Computed values

compound; space group; system; expt.; theory; remark; work function [eV]
(11-20)-oriented NiPt2CoSi2 surface; R3m; 7.7 Å thin film; -; PBE; -; 5.0
(10-10)-oriented Sn2CuAu surface; P-3m1; 7.3 Å thin film; -; PBEsol; -; 4.3
Zr2S2SeTe; -; neutral Te antisite on the Se site (TeSe) in a sheet, calculated in a cell of 36 atoms; -; PBE; doubtful; 4.9
SnVS2Se2; Pm; two-dimensional structure, number of layers: 1; -; LDA; doubtful; 5.8
(1 0 1)-oriented V4TiSi3 surface; I4/mcm; 10.6 Å thin film; -; r²SCAN; -; 4.2
CuSe; P4/nmm; two-dimensional structure, number of layers: 1; -; r2SCAN+D3(BJ); -; 5.9
(1 0 0)-oriented SnNi2Sc2 surface; P4/mbm; 3.6 Å thin film; -; PBE; -; 3.3
HfSTe; P3m1; two-dimensional structure, layer count 4; -; PBE+D3(BJ); doubtful; 4.6
(11-20)-oriented VTiZrN3 surface; P3m1; 6.1 Å thin film; -; PBEsol; -; 3.2
(0 0 1)-oriented GaAu surface; Pnma; 9.5 Å thin film; -; PBE; -; 4.2
(0 1 0)-oriented NiSi surface; Pmmn; 8.2 Å thin film; NiSi (Pnma): work function = 4.82 eV; AM05; -; 4.6
(0 0 1)-oriented CrB-type NiB surface; -; 7.4 Å thin film; -; r²SCAN; -; 5.2